First-principles data

formula	space group	theory	mass per unit volume [g/cm³]	formation energy ΔE_cp relative to the most competing phases [meV/atom]	energy of cohesion [eV per atom]
Ba2NiCoO5	C2, no. 5	r²SCAN	5.81	105	5.02
gadolinium arsenate	Cmcm, no. 63	PBE	5.25	79	5.45